IrO(chd) adsorbed on Ir(111), chd: 1,3-cyclohexadiene; rev-vdW-DF2; shortest iridium-iridium bond from adsorbate to surface: 2.46 Å; nearest surface Ir distance from adsorbate C: 2.15 Å; nearest surface Ir distance from adsorbate O: 2.05 Å; maximum C–C bond distance in the adsorbate: 1.53 Å; adsorbate Ir–C bond length: 2.04 Å; adsorbate Ir–O bond length: 1.84 Å